According to r2SCAN on HSE06 geometries, the (Ti_Hf–Mg_Hf) defect complex in m-hafnium dioxide (charge -1, spin 1/2, about C1 symmetry, nucleus: O with 2 Hf at 2.01 to 2.02 Å and 1 Mg at 2.09 Å, 2.7 Å from the atom with the most spin) (remark: this charge is never the stable one; in a test radical the isotropic part was over 25% off the all-electron value) has an isotropic ¹⁷O hyperfine coupling a of -12.3 MHz and an axial ¹⁷O hyperfine coupling b (A∥ = a + 2b) of -11.9 MHz.